DFT results

r2SCAN+rVV10 gives rhombohedral ordered Hg$_{0.2}$Mg$_{0.8}$S$_{0.2}$Se$_{0.8}$ (space group R3m) a formation energy of -1.24 eV/atom.
DFT-LDA gives Ga5P2AsSb2 (space group I-4m2) a conduction-band effective mass of 0.04 m0.
PBEsol+D3 predicts that Mg2CuGaSe4 (space group I-42m) has a calculated lowest direct band-gap energy E$_{dir}$ of 0.958 eV.
PET-OMat-S (machine-learned potential) gives Na2TlBiI3Br3 (space group P1) a B$_{0}$ of 11 GPa.
MACE-MPA-0 (machine-learned potential) predicts that tetragonal BAl$_{4}$As$_{5}$ (space group I-4) has a formation energy of -0.30 eV/atom.
PET-OMat-S (machine-learned potential) gives trigonal Pd$_{3}$AgCu$_{2}$ (space group P-3m1) a B$_{0}$ of 139 GPa.
r2SCAN meta-GGA predicts that trigonal ordered Mg$_{0.5}$Zn$_{0.5}$S$_{0.75}$Se$_{0.25}$ (space group P3m1) has a lowest Γ-point phonon frequency excluding acoustic modes (imaginary reported as negative) of 45.39 cm-1, a mean phonon thermal conductivity κ$_{ph}$ at a temperature of 300 K of 12.99 W/m·K, a lattice thermal conductivity perpendicular to the c axis at 300 K of 14.74 W/m·K, a c-axis lattice thermal conductivity at 300 K of 9.478 W/m·K and an isotopically pure lattice thermal conductivity κ$_{pure}$ at 300 K, averaged over x, y and z of 13.62 W/m·K.
SCAN gives hexagonal Ti$_{6}$PtTe$_{2}$ (space group P-62m) a DOS within ~0.2 eV of E$_{F}$ of 0.618 states/eV per atom.
MACE-MPA-0 (machine-learned potential) gives tetragonal NbAg$_{4}$ (space group I4/m) a B$_{0}$ of 106 GPa.
DFT (PBEsol) predicts that orthorhombic FeWB$_{4}$ (space group Immm) has a polycrystalline longitudinal sound velocity of 6.962 km s⁻¹, a transverse wave speed c$_{T}$ in a polycrystalline solid of 3.673 km s⁻¹ and an elastic Debye temperature θ$_{D}$ of 606.5 K.
r2SCAN meta-GGA predicts that rhombohedral La$_{2}$Sc$_{2}$InN$_{5}$ (space group R3m) (lattice fixed to that of Y$_{2}$Sc$_{2}$InN$_{5}$) has a nearest-neighbor distance averaged over all atoms of 2.306 Å and an average of the 6 shortest interatomic distances from the La site of 2.474 Å.
r2SCAN meta-GGA predicts that OsGa3 (space group P42/mnm) (at 6 GPa) has an atomic volume of 17.1 Å^3/atom.
DFT (PBEsol) predicts that Hf2Ti2O (space group P-3m1) has a B$_{0}$ of 141 GPa.
DFT-LDA gives tetragonal ordered NiAl$_{0.5}$Ga$_{0.5}$ (space group P4/mmm) a DOS within ~0.2 eV of E$_{F}$ of 0.406 states/eV per atom and a mean Fermi speed of 6.934 10⁵ m/s.
r2SCAN meta-GGA predicts that tetragonal TaV$_{5}$Rh$_{2}$ (space group P-4m2) has a formation energy of -0.33 eV/atom.
r2SCAN+D3(BJ) predicts that Hf2TiSe4Te2 (space group P3m1) (+6.75% shear strain between [11-20] and [0001]) has a DOS within ~0.2 eV of E$_{F}$ of 0.213 states/eV per atom, a strain energy of 4.103 meV atom⁻¹ and a shear stress τ of 0.726 GPa.
DFT-LDA predicts that CaCuAg (space group Imma) (remark: doubtful: it includes the strain energy of another functional's geometry) has a formation energy of -0.13 eV/atom.
r2SCAN meta-GGA gives monoclinic Al$_{4}$NP$_{2}$As (space group Cm) (lattice fixed to that of Ga$_{4}$NP$_{2}$As) a lowest Γ-point phonon frequency excluding acoustic modes (imaginary reported as negative) of 104.2 cm-1.
r2SCAN+SOC gives trigonal Nb$_{2}$C (space group P-3m1) a DOS within ~0.4 eV of E$_{F}$ of 0.404 states/eV per atom.
DFT (PBEsol) predicts that TaZr3C2N2 (space group Cmmm) has an atomic volume of 11.8 Å^3/atom.
DFT (PBEsol) predicts that monoclinic Au$_{2}$CdSiSe$_{3}$Te (space group Cm) (remark: doubtful: the gap is so narrow that the bands may be crossed or inverted) has a calculated lowest direct band-gap energy E$_{dir}$ of 0.049 eV.
SevenNet-l3i5 (machine-learned potential) predicts that monoclinic Cs$_{2}$Ga$_{2}$As$_{2}$O (space group C2/m) (strained +4.5% in shear between [100] and [010]) has a strain energy of 2.241 meV atom⁻¹ and a shear stress τ of 0.566 GPa.
r2SCAN meta-GGA predicts that orthorhombic HfNbFe (space group Imma) has a DOS within ~0.2 eV of E$_{F}$ of 0.771 states/eV per atom.
r2SCAN meta-GGA gives tetragonal Sr$_{4}$Rh$_{4}$PbSi$_{3}$ (space group I4mm) (remark: without LO-TO splitting) an ω$_{max}$(Γ) of 366 cm-1.